Relaxed structures from a DFT study of a neutral Se atom on Ge's site in Cl-covered Ge(001)-2×1

They can include metastable forms and reference structures, such as a clean host or a free molecule. Learned potentials proposed many of the starting structures, and made any amorphous part.

A slab (Cl8Ge111H16Se), relaxed in r2SCAN+rVV10 with the first 32 atoms held:
136
Lattice="11.3144 0 0 0 11.3144 0 0 0 35" pbc="T T F"
H 3.415 0.586 6
H 9.072 0.586 6
H 5.071 2.242 6
H 10.728 2.242 6
H 0.586 3.415 6
H 6.244 3.415 6
H 2.242 5.071 6
H 7.899 5.071 6
H 3.415 6.244 6
H 9.072 6.244 6
H 5.071 7.899 6
H 10.728 7.899 6
H 0.586 9.072 6
H 6.244 9.072 6
H 2.242 10.728 6
H 7.899 10.728 6
Ge 4.243 1.414 7
Ge 9.9 1.414 7
Ge 1.414 4.243 7
Ge 7.072 4.243 7
Ge 4.243 7.072 7
Ge 9.9 7.072 7
Ge 1.414 9.9 7
Ge 7.072 9.9 7
Ge 0 0 8.414
Ge 5.657 0 8.414
Ge 2.829 2.829 8.414
Ge 8.486 2.829 8.414
Ge 0 5.657 8.414
Ge 5.657 5.657 8.414
Ge 2.829 8.486 8.414
Ge 8.486 8.486 8.414
Ge 1.414 1.414 9.818
Ge 7.071 1.415 9.825
Ge 4.243 4.243 9.825
Ge 9.9 4.243 9.818
Ge 1.415 7.071 9.825
Ge 7.072 7.072 9.818
Ge 4.243 9.9 9.818
Ge 9.9 9.9 9.825
Ge 2.828 -0.001 11.226
Ge 8.485 0 11.238
Ge -0.001 2.828 11.226
Ge 5.657 2.829 11.239
Ge 2.829 5.656 11.239
Ge 8.486 5.657 11.225
Ge 0 8.485 11.238
Ge 5.657 8.486 11.225
Ge 4.237 1.408 12.645
Ge 9.904 1.419 12.644
Ge 1.408 4.237 12.645
Ge 7.077 4.249 12.644
Ge 4.249 7.077 12.644
Ge 9.895 7.065 12.644
Ge 1.419 9.903 12.644
Ge 7.065 9.895 12.644
Ge 0.005 0.005 14.054
Ge 2.82 2.82 14.057
Ge 8.491 2.836 14.056
Ge 11.306 5.649 14.058
Ge 5.667 5.667 14.058
Ge 2.836 8.491 14.056
Ge 8.478 8.478 14.055
Ge 5.649 11.306 14.058
Ge 7.069 1.415 15.448
Ge 4.244 4.243 15.444
Ge 1.416 7.069 15.448
Ge 9.899 9.898 15.445
Ge 1.411 1.411 15.49
Ge 9.898 4.241 15.492
Ge 7.074 7.074 15.496
Ge 4.241 9.898 15.492
Ge 8.486 0 16.848
Ge 0.001 8.485 16.848
Ge 5.653 2.83 16.851
Ge 11.311 2.824 16.913
Ge 2.83 5.652 16.851
Ge 8.488 5.657 16.918
Ge 5.657 8.488 16.918
Ge 2.824 11.31 16.913
Ge 4.255 1.44 18.292
Ge 9.876 1.384 18.298
Ge 7.046 4.219 18.296
Ge 1.441 4.254 18.292
Ge 4.219 7.045 18.297
Ge 9.936 7.091 18.297
Ge 1.385 9.875 18.299
Ge 7.091 9.936 18.297
Ge 5.682 0.052 19.71
Ge 2.845 2.844 19.719
Ge 8.45 2.794 19.707
Ge 5.616 5.615 19.714
Ge 0.053 5.682 19.71
Ge 2.794 8.449 19.707
Ge 8.528 8.529 19.692
Ge 11.285 11.284 19.72
Ge 9.925 4.218 21.012
Ge 7.079 7.079 20.992
Ge 4.22 9.923 21.013
Ge 1.407 1.406 21.062
Ge 7.051 1.444 21.229
Ge 4.227 4.225 21.22
Ge 1.445 7.049 21.23
Ge 9.9 9.899 21.218
Ge 8.513 5.669 22.349
Ge 11.295 2.811 22.443
Ge 5.669 8.51 22.351
Ge 2.813 11.292 22.443
Ge 8.483 0.028 22.648
Ge 0.029 8.483 22.648
Ge 5.6 2.826 22.715
Ge 2.828 5.598 22.715
Ge 7.156 4.358 23.898
Ge 9.876 6.966 23.909
Ge 4.359 7.153 23.901
Ge 6.967 9.874 23.91
Ge 4.131 1.319 24.025
Ge 9.963 1.452 23.996
Ge 1.321 4.129 24.026
Ge 1.453 9.962 23.997
Ge 8.007 8.005 25.077
Ge 8.978 3.361 25.231
Ge 10.771 5.123 25.241
Ge 3.361 8.977 25.233
Ge 5.124 10.77 25.242
Ge 0.566 0.565 25.282
Se 6.236 6.232 25.292
Ge 2.457 2.455 25.426
Cl 4.162 4.16 25.748
Cl 11.032 11.031 27.093
Cl 8.37 2.906 27.24
Cl 11.287 5.709 27.242
Cl 2.906 8.375 27.244
Cl 8.358 8.354 27.167
Cl 5.711 11.287 27.242
Cl 2.298 2.29 27.584

A slab (Cl8Ge111H16Se), relaxed in r2SCAN+rVV10 with the first 32 atoms held:
136
Lattice="11.3144 0 0 0 11.3144 0 0 0 35" pbc="T T F"
H 3.415 0.586 6
H 9.072 0.586 6
H 5.071 2.242 6
H 10.728 2.242 6
H 0.586 3.415 6
H 6.244 3.415 6
H 2.242 5.071 6
H 7.899 5.071 6
H 3.415 6.244 6
H 9.072 6.244 6
H 5.071 7.899 6
H 10.728 7.899 6
H 0.586 9.072 6
H 6.244 9.072 6
H 2.242 10.728 6
H 7.899 10.728 6
Ge 4.243 1.414 7
Ge 9.9 1.414 7
Ge 1.414 4.243 7
Ge 7.072 4.243 7
Ge 4.243 7.072 7
Ge 9.9 7.072 7
Ge 1.414 9.9 7
Ge 7.072 9.9 7
Ge 0 0 8.414
Ge 5.657 0 8.414
Ge 2.829 2.829 8.414
Ge 8.486 2.829 8.414
Ge 0 5.657 8.414
Ge 5.657 5.657 8.414
Ge 2.829 8.486 8.414
Ge 8.486 8.486 8.414
Ge 1.414 1.415 9.82
Ge 7.072 1.413 9.822
Ge 4.242 4.243 9.822
Ge 9.9 4.244 9.82
Ge 1.415 7.071 9.823
Ge 7.072 7.071 9.82
Ge 4.243 9.9 9.82
Ge 9.9 9.901 9.823
Ge 2.828 0 11.229
Ge 8.487 0.002 11.236
Ge 0.001 2.831 11.23
Ge 5.654 2.825 11.23
Ge 2.83 5.659 11.237
Ge 8.485 5.656 11.232
Ge 0.001 8.487 11.234
Ge 5.659 8.487 11.23
Ge 4.24 1.411 12.644
Ge 9.904 1.42 12.647
Ge 1.413 4.242 12.646
Ge 7.068 4.239 12.639
Ge 4.248 7.076 12.647
Ge 9.899 7.071 12.643
Ge 1.417 9.904 12.644
Ge 7.071 9.9 12.645
Ge 0.007 0.007 14.058
Ge 2.824 2.824 14.058
Ge 8.485 2.834 14.056
Ge 5.662 5.656 14.055
Ge 11.313 5.658 14.058
Ge 2.835 8.494 14.058
Ge 8.486 8.485 14.057
Ge 5.653 11.311 14.058
Ge 1.414 1.418 15.487
Ge 7.072 1.411 15.461
Ge 4.237 4.245 15.461
Ge 9.894 4.25 15.477
Ge 1.417 7.077 15.46
Ge 7.079 7.065 15.474
Ge 4.246 9.901 15.488
Ge 9.904 9.904 15.46
Ge 2.837 0.009 16.907
Ge 5.663 2.836 16.863
Ge 11.299 2.834 16.893
Ge 2.818 5.656 16.874
Ge 8.504 5.676 16.91
Ge 0.01 8.498 16.872
Ge 5.662 8.468 16.89
Ge 8.483 11.306 16.873
Ge 4.266 1.439 18.3
Ge 9.88 1.407 18.297
Ge 7.07 4.245 18.285
Ge 1.394 4.264 18.298
Ge 4.233 7.052 18.298
Ge 9.934 7.106 18.322
Ge 1.409 9.896 18.308
Ge 7.091 9.879 18.292
Ge 5.693 0 19.68
Ge 8.451 2.813 19.705
Ge 2.832 2.867 19.686
Ge 5.639 5.624 19.708
Ge 2.82 8.463 19.715
Ge 11.29 11.308 19.713
Ge 0.025 5.701 19.757
Ge 8.528 8.513 19.753
Ge 1.419 1.429 21.046
Ge 4.256 9.906 21.047
Ge 7.04 1.42 21.146
Ge 9.888 4.233 21.087
Ge 7.057 7.066 21.083
Ge 4.256 4.211 21.158
Ge 1.457 7.086 21.237
Ge 9.914 9.941 21.232
Ge 2.82 11.309 22.414
Ge 0.049 2.879 22.451
Ge 8.569 5.751 22.503
Ge 5.705 8.538 22.454
Ge 8.503 0.106 22.636
Ge 5.68 2.838 22.586
Ge 2.937 5.678 22.646
Ge 0.044 8.532 22.663
Ge 4.2 1.375 23.883
Ge 9.997 1.559 24.004
Ge 1.458 4.231 23.959
Ge 4.387 7.177 24.014
Ge 1.497 9.99 23.997
Ge 7.057 9.953 23.957
Ge 9.916 7.099 24.052
Se 7.27 4.461 24.244
Ge 0.57 0.584 25.237
Ge 2.376 2.334 25.196
Ge 3.403 9.062 25.237
Ge 5.157 10.865 25.198
Ge 11.027 5.294 25.29
Ge 8.122 8.219 25.298
Ge 9.322 3.495 25.386
Ge 6.324 6.516 25.403
Cl 5.71 0.112 27.204
Cl 2.945 2.887 27.2
Cl 0.101 0.126 27.288
Cl 0.283 5.9 27.271
Cl 2.937 8.587 27.285
Cl 8.747 8.802 27.27
Cl 8.628 3.006 27.353
Cl 5.843 5.818 27.371

A slab (Cl8Ge111H16Se), relaxed in r2SCAN+rVV10 with the first 32 atoms held:
136
Lattice="11.3144 0 0 0 11.3144 0 0 0 35" pbc="T T F"
H 3.415 0.586 6
H 9.072 0.586 6
H 5.071 2.242 6
H 10.728 2.242 6
H 0.586 3.415 6
H 6.244 3.415 6
H 2.242 5.071 6
H 7.899 5.071 6
H 3.415 6.244 6
H 9.072 6.244 6
H 5.071 7.899 6
H 10.728 7.899 6
H 0.586 9.072 6
H 6.244 9.072 6
H 2.242 10.728 6
H 7.899 10.728 6
Ge 4.243 1.414 7
Ge 9.9 1.414 7
Ge 1.414 4.243 7
Ge 7.072 4.243 7
Ge 4.243 7.072 7
Ge 9.9 7.072 7
Ge 1.414 9.9 7
Ge 7.072 9.9 7
Ge 0 0 8.414
Ge 5.657 0 8.414
Ge 2.829 2.829 8.414
Ge 8.486 2.829 8.414
Ge 0 5.657 8.414
Ge 5.657 5.657 8.414
Ge 2.829 8.486 8.414
Ge 8.486 8.486 8.414
Ge 1.415 1.414 9.82
Ge 7.073 1.413 9.822
Ge 4.241 4.244 9.822
Ge 9.9 4.243 9.82
Ge 1.415 7.071 9.824
Ge 7.072 7.071 9.82
Ge 4.243 9.9 9.82
Ge 9.9 9.9 9.823
Ge 2.828 -0.001 11.229
Ge 8.486 0 11.238
Ge 0.001 2.829 11.229
Ge 5.657 2.829 11.228
Ge 2.829 5.657 11.238
Ge 8.487 5.658 11.229
Ge 0 8.486 11.235
Ge 5.657 8.486 11.23
Ge 4.243 1.413 12.639
Ge 9.904 1.417 12.647
Ge 1.411 4.239 12.647
Ge 7.072 4.243 12.638
Ge 4.247 7.075 12.647
Ge 9.899 7.07 12.645
Ge 1.417 9.901 12.645
Ge 7.069 9.896 12.647
Ge 0.006 0.004 14.06
Ge 2.827 2.82 14.055
Ge 8.489 2.836 14.055
Ge 5.666 5.66 14.055
Ge 11.31 5.653 14.06
Ge 2.833 8.491 14.06
Ge 8.483 8.481 14.06
Ge 5.65 11.312 14.055
Ge 1.419 1.411 15.486
Ge 7.075 1.411 15.454
Ge 4.242 4.244 15.454
Ge 9.897 4.245 15.485
Ge 1.415 7.071 15.462
Ge 7.075 7.067 15.485
Ge 4.242 9.904 15.485
Ge 9.901 9.9 15.462
Ge 8.486 0 16.87
Ge 0 2.829 16.898
Ge 5.658 2.828 16.856
Ge 2.83 5.656 16.87
Ge 8.495 5.665 16.913
Ge 0.001 8.486 16.872
Ge 5.658 8.486 16.898
Ge 2.821 11.306 16.913
Ge 4.259 1.429 18.288
Ge 9.896 1.394 18.299
Ge 7.058 4.228 18.287
Ge 1.418 4.263 18.297
Ge 4.223 7.067 18.297
Ge 9.924 7.094 18.321
Ge 1.393 9.877 18.321
Ge 7.093 9.904 18.298
Ge 5.664 0.002 19.695
Ge 2.831 2.835 19.694
Ge 8.482 2.823 19.697
Ge 0.034 5.685 19.738
Ge 5.652 5.654 19.695
Ge 2.801 8.451 19.736
Ge 8.515 8.519 19.738
Ge 11.281 11.286 19.737
Ge 7.135 1.35 21.115
Ge 1.413 1.41 21.07
Ge 9.902 4.248 21.071
Ge 4.179 4.306 21.111
Ge 7.078 7.072 21.072
Ge 4.239 9.896 21.07
Ge 1.424 7.063 21.247
Ge 9.893 9.909 21.247
Ge 0.001 2.829 22.45
Ge 8.499 5.668 22.465
Ge 5.659 8.485 22.451
Ge 2.816 11.299 22.459
Ge 8.47 0.019 22.696
Se 5.657 2.828 22.694
Ge 2.848 5.64 22.694
Ge 0.001 8.485 22.695
Ge 9.955 1.497 24.002
Ge 1.365 4.162 23.999
Ge 9.847 7.015 24.005
Ge 4.327 7.122 24.002
Ge 6.993 9.848 24
Ge 1.471 9.955 24.004
Ge 4.095 1.262 24.107
Ge 7.224 4.39 24.116
Ge 0.484 0.499 25.267
Ge 2.243 2.286 25.31
Ge 9.081 3.373 25.316
Ge 10.841 5.16 25.269
Ge 6.204 6.248 25.315
Ge 7.991 8.006 25.269
Ge 3.328 8.964 25.267
Ge 5.117 10.724 25.311
Cl 2.76 2.841 27.321
Cl 8.571 2.818 27.329
Cl 0.073 5.723 27.271
Cl 5.649 5.734 27.327
Cl 2.768 8.425 27.272
Cl 8.553 8.553 27.271
Cl 5.669 11.242 27.322
Cl 11.257 11.253 27.271

A slab (Cl8Ge111H16Se), relaxed in r2SCAN+rVV10 with the first 32 atoms held:
136
Lattice="11.3144 0 0 0 11.3144 0 0 0 35" pbc="T T F"
H 3.415 0.586 6
H 9.072 0.586 6
H 5.071 2.242 6
H 10.728 2.242 6
H 0.586 3.415 6
H 6.244 3.415 6
H 2.242 5.071 6
H 7.899 5.071 6
H 3.415 6.244 6
H 9.072 6.244 6
H 5.071 7.899 6
H 10.728 7.899 6
H 0.586 9.072 6
H 6.244 9.072 6
H 2.242 10.728 6
H 7.899 10.728 6
Ge 4.243 1.414 7
Ge 9.9 1.414 7
Ge 1.414 4.243 7
Ge 7.072 4.243 7
Ge 4.243 7.072 7
Ge 9.9 7.072 7
Ge 1.414 9.9 7
Ge 7.072 9.9 7
Ge 0 0 8.414
Ge 5.657 0 8.414
Ge 2.829 2.829 8.414
Ge 8.486 2.829 8.414
Ge 0 5.657 8.414
Ge 5.657 5.657 8.414
Ge 2.829 8.486 8.414
Ge 8.486 8.486 8.414
Ge 1.414 1.415 9.819
Ge 7.072 1.414 9.822
Ge 4.242 4.243 9.822
Ge 9.899 4.244 9.82
Ge 1.415 7.072 9.823
Ge 7.072 7.071 9.82
Ge 4.243 9.9 9.819
Ge 9.9 9.901 9.823
Ge 8.487 0.003 11.236
Ge 0 2.83 11.228
Ge 5.654 2.826 11.232
Ge 2.831 5.659 11.236
Ge 8.484 5.656 11.232
Ge 0.001 8.487 11.235
Ge 5.659 8.486 11.228
Ge 2.827 11.313 11.227
Ge 4.238 1.409 12.642
Ge 9.904 1.42 12.647
Ge 1.412 4.242 12.643
Ge 7.068 4.24 12.642
Ge 4.249 7.076 12.647
Ge 9.899 7.07 12.644
Ge 1.418 9.903 12.646
Ge 7.07 9.898 12.642
Ge 0.005 0.006 14.059
Ge 2.822 2.822 14.053
Ge 8.486 2.834 14.059
Ge -0.001 5.656 14.056
Ge 5.662 5.658 14.058
Ge 2.834 8.491 14.059
Ge 8.484 8.485 14.056
Ge 5.651 11.308 14.054
Ge 1.412 1.419 15.486
Ge 7.071 1.404 15.456
Ge 4.232 4.243 15.456
Ge 9.894 4.254 15.478
Ge 1.415 7.076 15.461
Ge 7.083 7.065 15.478
Ge 4.247 9.897 15.486
Ge 9.904 9.901 15.461
Ge 5.665 2.837 16.849
Ge 2.829 0.001 16.899
Ge 11.293 2.832 16.893
Ge 2.814 5.649 16.873
Ge 8.515 5.686 16.916
Ge 0.006 8.492 16.873
Ge 5.661 8.464 16.893
Ge 8.478 11.3 16.873
Ge 4.266 1.438 18.277
Ge 9.87 1.402 18.296
Ge 7.072 4.243 18.268
Ge 1.371 4.28 18.3
Ge 4.231 7.041 18.296
Ge 9.941 7.113 18.346
Ge 1.405 9.891 18.304
Ge 7.109 9.856 18.299
Ge 2.794 2.836 19.649
Ge 5.664 11.279 19.649
Ge 8.48 2.862 19.702
Ge 5.691 5.652 19.702
Ge 2.81 8.446 19.703
Ge 11.275 11.296 19.703
Ge 0.008 5.692 19.795
Ge 8.521 8.494 19.795
Ge 1.375 1.435 21.035
Ge 4.264 9.861 21.035
Ge 7.124 1.325 21.052
Ge 4.154 4.296 21.052
Ge 9.835 4.292 21.157
Ge 7.121 7.006 21.157
Ge 9.914 9.951 21.25
Ge 1.465 7.086 21.25
Ge 2.782 11.268 22.337
Se 5.604 2.775 22.441
Ge 0.026 2.893 22.448
Ge 5.721 8.512 22.448
Ge 8.558 0.149 22.709
Ge 8.38 5.552 22.707
Ge 2.978 5.729 22.71
Ge 0.016 8.502 22.689
Ge 4.124 1.296 23.838
Ge 1.434 4.278 23.917
Ge 7.107 9.92 23.917
Ge 9.866 7.038 24.005
Ge 1.501 9.987 23.985
Ge 10.007 1.662 24.098
Ge 4.491 7.179 24.098
Ge 7.083 4.256 24.523
Ge 2.38 2.406 25.145
Ge 5.235 10.866 25.145
Ge 0.606 0.599 25.222
Ge 3.427 9.092 25.222
Ge 11.006 5.286 25.292
Ge 8.115 8.178 25.292
Ge 9.216 3.567 25.517
Ge 6.396 6.388 25.518
Cl 5.772 0.236 27.109
Cl 3.065 2.943 27.108
Cl 0.455 6 27.173
Cl 8.83 8.942 27.173
Cl 0.279 0.131 27.292
Cl 2.959 8.765 27.292
Cl 9.088 2.9 27.564
Cl 5.729 6.26 27.565

A slab (Cl8Ge111H16Se), relaxed in r2SCAN+rVV10 with the first 32 atoms held:
136
Lattice="11.3144 0 0 0 11.3144 0 0 0 35" pbc="T T F"
H 3.415 0.586 6
H 9.072 0.586 6
H 5.071 2.242 6
H 10.728 2.242 6
H 0.586 3.415 6
H 6.244 3.415 6
H 2.242 5.071 6
H 7.899 5.071 6
H 3.415 6.244 6
H 9.072 6.244 6
H 5.071 7.899 6
H 10.728 7.899 6
H 0.586 9.072 6
H 6.244 9.072 6
H 2.242 10.728 6
H 7.899 10.728 6
Ge 4.243 1.414 7
Ge 9.9 1.414 7
Ge 1.414 4.243 7
Ge 7.072 4.243 7
Ge 4.243 7.072 7
Ge 9.9 7.072 7
Ge 1.414 9.9 7
Ge 7.072 9.9 7
Ge 0 0 8.414
Ge 5.657 0 8.414
Ge 2.829 2.829 8.414
Ge 8.486 2.829 8.414
Ge 0 5.657 8.414
Ge 5.657 5.657 8.414
Ge 2.829 8.486 8.414
Ge 8.486 8.486 8.414
Ge 1.414 1.414 9.818
Ge 7.072 1.414 9.825
Ge 4.243 4.243 9.825
Ge 9.902 4.241 9.818
Ge 1.414 7.071 9.825
Ge 7.07 7.073 9.818
Ge 4.243 9.9 9.818
Ge 9.9 9.9 9.825
Ge 2.829 0 11.226
Ge 8.486 0 11.239
Ge 0.001 2.828 11.229
Ge 5.657 2.829 11.237
Ge 2.829 5.657 11.239
Ge 8.486 5.657 11.22
Ge 0 8.486 11.237
Ge 5.656 8.487 11.229
Ge 4.238 1.409 12.644
Ge 9.906 1.418 12.648
Ge 1.411 4.237 12.648
Ge 7.078 4.25 12.639
Ge 4.246 7.077 12.648
Ge 9.893 7.065 12.639
Ge 1.419 9.905 12.644
Ge 7.066 9.897 12.648
Ge 0.007 0.003 14.061
Ge 2.825 2.822 14.061
Ge 8.491 2.838 14.055
Ge 5.666 5.663 14.054
Ge 11.305 5.652 14.054
Ge 2.832 8.493 14.061
Ge 8.48 8.477 14.054
Ge 5.65 11.311 14.061
Ge 1.414 1.414 15.494
Ge 7.073 1.42 15.451
Ge 4.248 4.245 15.45
Ge 9.901 4.242 15.49
Ge 1.409 7.07 15.451
Ge 7.07 7.073 15.49
Ge 4.242 9.901 15.494
Ge 9.898 9.895 15.45
Ge 8.486 0 16.848
Ge 2.829 5.657 16.848
Ge 2.828 0 16.919
Ge -0.001 2.829 16.917
Ge 5.662 2.834 16.861
Ge 8.486 5.658 16.911
Ge 5.657 8.486 16.917
Ge 11.309 8.481 16.861
Ge 4.268 1.44 18.3
Ge 9.878 1.391 18.295
Ge 7.057 4.229 18.309
Ge 1.437 4.265 18.295
Ge 4.219 7.05 18.295
Ge 9.914 7.086 18.309
Ge 1.388 9.875 18.3
Ge 7.093 9.923 18.295
Ge 5.686 0.028 19.713
Ge 8.456 2.788 19.717
Ge 2.856 2.858 19.713
Ge 5.617 5.627 19.718
Ge 0.04 5.687 19.717
Ge 2.8 8.458 19.713
Ge 8.516 8.526 19.718
Ge 11.286 11.287 19.713
Ge 1.435 1.394 21.034
Ge 10.018 4.125 21.001
Ge 6.953 7.19 21.002
Ge 4.222 9.921 21.034
Ge 7.073 1.408 21.221
Ge 4.236 4.245 21.22
Ge 1.421 7.07 21.221
Ge 9.898 9.907 21.221
Ge 2.829 0.001 22.422
Ge 0.052 2.777 22.446
Se 8.486 5.659 22.423
Ge 5.605 8.538 22.447
Ge 8.485 0.001 22.673
Ge 5.641 2.813 22.662
Ge 2.828 5.658 22.673
Ge 0.016 8.503 22.662
Ge 4.167 1.339 23.981
Ge 9.976 1.462 23.981
Ge 1.367 4.167 23.98
Ge 4.289 7.149 23.981
Ge 6.994 9.854 23.981
Ge 1.49 9.977 23.98
Ge 7.067 4.241 24.062
Ge 9.904 7.078 24.065
Ge 9.03 3.345 25.219
Ge 10.799 5.113 25.219
Ge 6.172 6.203 25.22
Ge 7.94 7.972 25.221
Ge 0.531 0.521 25.251
Ge 2.308 2.299 25.251
Ge 3.348 9.018 25.251
Ge 5.126 10.795 25.251
Cl 8.497 2.807 27.236
Cl 0.024 5.644 27.237
Cl 5.633 5.67 27.237
Cl 8.471 8.511 27.239
Cl 5.652 0.017 27.267
Cl 2.845 2.825 27.266
Cl 2.812 8.491 27.267
Cl 0.004 11.299 27.266

A slab (Cl8Ge111H16Se), relaxed in r2SCAN+rVV10 with the first 32 atoms held:
136
Lattice="11.3144 0 0 0 11.3144 0 0 0 35" pbc="T T F"
H 3.415 0.586 6
H 9.072 0.586 6
H 5.071 2.242 6
H 10.728 2.242 6
H 0.586 3.415 6
H 6.244 3.415 6
H 2.242 5.071 6
H 7.899 5.071 6
H 3.415 6.244 6
H 9.072 6.244 6
H 5.071 7.899 6
H 10.728 7.899 6
H 0.586 9.072 6
H 6.244 9.072 6
H 2.242 10.728 6
H 7.899 10.728 6
Ge 4.243 1.414 7
Ge 9.9 1.414 7
Ge 1.414 4.243 7
Ge 7.072 4.243 7
Ge 4.243 7.072 7
Ge 9.9 7.072 7
Ge 1.414 9.9 7
Ge 7.072 9.9 7
Ge 0 0 8.414
Ge 5.657 0 8.414
Ge 2.829 2.829 8.414
Ge 8.486 2.829 8.414
Ge 0 5.657 8.414
Ge 5.657 5.657 8.414
Ge 2.829 8.486 8.414
Ge 8.486 8.486 8.414
Ge 1.414 1.414 9.818
Ge 7.071 1.415 9.824
Ge 4.243 4.243 9.824
Ge 9.9 4.243 9.818
Ge 1.415 7.071 9.824
Ge 7.072 7.071 9.818
Ge 4.243 9.9 9.818
Ge 9.9 9.9 9.824
Ge 2.828 -0.001 11.226
Ge 8.485 0 11.237
Ge 5.658 2.829 11.239
Ge 11.313 2.828 11.225
Ge 2.829 5.657 11.237
Ge 8.487 5.658 11.229
Ge 0.001 8.487 11.237
Ge 5.657 8.485 11.225
Ge 4.237 1.409 12.643
Ge 9.904 1.419 12.644
Ge 1.409 4.237 12.642
Ge 7.077 4.248 12.647
Ge 4.248 7.075 12.644
Ge 9.898 7.069 12.646
Ge 1.418 9.904 12.646
Ge 7.065 9.895 12.642
Ge 0.006 0.009 14.057
Ge 2.819 2.82 14.055
Ge 8.493 2.834 14.059
Ge 11.311 5.65 14.056
Ge 5.663 5.664 14.059
Ge 2.838 8.492 14.057
Ge 8.479 8.482 14.056
Ge 5.648 11.305 14.055
Ge 7.065 1.413 15.447
Ge 4.242 4.237 15.447
Ge 1.421 7.067 15.449
Ge 9.896 9.907 15.449
Ge 1.415 1.413 15.492
Ge 9.905 4.243 15.49
Ge 7.072 7.076 15.49
Ge 4.242 9.901 15.492
Ge 0.003 8.489 16.839
Ge 2.83 0.001 16.916
Ge 8.478 0.007 16.858
Ge 0.005 2.832 16.915
Ge 5.646 2.817 16.855
Ge 2.836 5.65 16.858
Ge 8.482 5.653 16.906
Ge 5.661 8.49 16.915
Ge 4.26 1.431 18.315
Ge 9.872 1.406 18.298
Ge 1.454 4.249 18.309
Ge 7.044 4.215 18.284
Ge 4.234 7.044 18.298
Ge 9.924 7.096 18.274
Ge 1.389 9.875 18.288
Ge 7.078 9.94 18.309
Ge 5.689 0.05 19.748
Ge 8.411 2.785 19.721
Ge 2.879 2.861 19.748
Ge 5.614 5.582 19.721
Ge 0.058 5.72 19.687
Ge 2.803 8.448 19.69
Ge 8.549 8.544 19.687
Ge 11.277 11.288 19.69
Ge 1.393 1.408 21.022
Ge 9.952 4.215 20.958
Ge 7.044 7.123 20.958
Ge 4.236 9.879 21.022
Ge 1.445 7.065 21.209
Ge 9.893 9.931 21.209
Ge 7.035 1.455 21.285
Ge 4.284 4.207 21.285
Ge 11.284 2.802 22.441
Se 8.419 5.591 22.385
Ge 5.631 8.455 22.44
Ge 2.777 11.263 22.398
Ge 11.308 8.479 22.599
Ge 8.474 0.008 22.674
Ge 2.837 5.645 22.674
Ge 5.729 2.901 22.837
Ge 4.145 1.316 23.888
Ge 9.826 6.998 23.905
Ge 9.898 1.512 24.014
Ge 1.341 4.155 23.955
Ge 4.341 7.069 24.014
Ge 6.984 9.826 23.955
Ge 1.443 9.928 23.962
Ge 10.723 5.07 25.143
Ge 7.898 7.895 25.143
Ge 0.484 0.504 25.208
Ge 2.292 2.258 25.189
Ge 6.385 3.556 25.226
Ge 3.333 8.97 25.208
Ge 5.087 10.778 25.189
Ge 8.88 3.344 25.343
Ge 6.173 6.051 25.343
Cl 11.309 5.853 27.062
Cl 8.682 8.481 27.061
Cl 2.821 2.822 27.197
Cl 2.731 8.537 27.223
Cl 0.051 11.216 27.223
Cl 5.651 11.306 27.197
Cl 9.161 2.778 27.426
Cl 5.607 6.332 27.426
